First-principles data

formula & symmetry & method & result \\
\hline
hexagonal AlPtHf & P-62m, no. 189 & r2SCAN, for its lowest face & specific surface energy 1.84 J/m²; electron work function 4.33 eV \\
tetragonal Sc2Ba3O6 & I4/mmm, no. 139 & r2SCAN, for its lowest face & specific surface energy 0.56 J/m²; ionization potential of the surface 4.01 eV \\
orthorhombic Y2B3C2 & Cmmm, no. 65 & r2SCAN, for its lowest face & specific surface energy 1.31 J/m²; electron work function 2.87 eV \\
hexagonal Rb12O3Br5 & P-62m, no. 189 & r2SCAN+rVV10, for its lowest face & specific surface energy 0.18 J/m²; electron work function 2.10 eV \\
monoclinic Ir2Bi5O12 & C2/m, no. 12 & r2SCAN, for its lowest face & specific surface energy 0.36 J/m²; electron work function 4.23 eV \\
orthorhombic Bi6In2Sr5 & Pbam, no. 55 & r2SCAN+rVV10, for its lowest face & specific surface energy 0.52 J/m²; electron work function 3.52 eV \\
Hf2BN & Cmcm & r2SCAN, for its lowest face & specific surface energy 1.72 J/m²; electron work function 2.93 eV \\
orthorhombic CuSr2F6 & Cmce, no. 64 & r2SCAN+rVV10, for its lowest face & specific surface energy 0.61 J/m²; ionization potential of the surface 7.37 eV \\
orthorhombic AlZn2Pd5 & Pbam, no. 55 & r2SCAN, for its lowest face & specific surface energy 1.48 J/m²; electron work function 4.68 eV \\
trigonal TiHf2C3 & P-3m1, no. 164 & r2SCAN, for its lowest face & specific surface energy 1.80 J/m²; electron work function 4.26 eV \\
In3Se4 & R-3m & r2SCAN+rVV10, for its lowest face & specific surface energy 0.14 J/m²; electron work function 5.17 eV \\
tetragonal In4SbSe3 & I4/mmm, no. 139 & r2SCAN+rVV10, for its lowest face & specific surface energy 0.43 J/m²; electron work function 4.32 eV \\
tetragonal Ta3Te2 & I4/mmm, no. 139 & r2SCAN+rVV10, for its lowest face & specific surface energy 0.25 J/m²; electron work function 3.77 eV \\
triclinic Hg2OBr2 & P-1, no. 2 & r2SCAN, for its lowest face & specific surface energy 0.06 J/m²; ionization potential of the surface 6.96 eV \\
orthorhombic Ti3CSe & Cmcm, no. 63 & r2SCAN, for its lowest face & specific surface energy 0.98 J/m²; electron work function 4.32 eV \\
orthorhombic BiZr & Cmcm, no. 63 & r2SCAN, for its lowest face & specific surface energy 0.68 J/m²; electron work function 4.33 eV \\
tetragonal NiBa2O4 & I4/mmm, no. 139 & r2SCAN, for its lowest face & specific surface energy 0.34 J/m²; electron work function 3.09 eV \\
Ga2Hf5N3 & R-3m & r2SCAN, for its lowest face & specific surface energy 1.69 J/m²; electron work function 3.43 eV \\
monoclinic GaPSe2S2 & C2, no. 5 & r2SCAN+D3, for its lowest face & specific surface energy 0.48 J/m²; ionization potential of the surface 6.27 eV \\
Ti3Co20B6 & Fm-3m & r2SCAN, for its lowest face & specific surface energy 2.63 J/m²; electron work function 4.59 eV \\
BaCuSb & P63/mmc & r2SCAN+rVV10, for its lowest face & specific surface energy 0.77 J/m²; ionization potential of the surface 3.46 eV \\
cubic Ti4C3N & Pm-3m, no. 221 & r2SCAN, for its lowest face & specific surface energy 1.67 J/m²; electron work function 3.87 eV \\
tetragonal ScLaSi & I4/mmm, no. 139 & r2SCAN, for its lowest face & specific surface energy 0.62 J/m²; electron work function 2.28 eV \\
monoclinic ZrSc3O6 & P2_1/m, no. 11 & r2SCAN, for its lowest face & specific surface energy 1.28 J/m²; electron work function 3.21 eV \\